Computed values

- orthorhombic ordered Ta0.5Nb0.5N (space group Pmc21, no. 26), (010) slab, 5.7 Å film: PBE computed bandgap 0.00 eV